{"formula": "SnSiGe2Se8", "sg": "#5", "xc": "MACE-MPA-0 (machine-learned potential)", "average volume per atom [Å³/atom]": 29.6}
{"formula": "Pt8In2P", "sg": "#65", "case": "Cd incorporated on the In sublattice, site fraction 1/6", "xc": "DFT-PBEsol", "substitution energy [eV]": 0.76}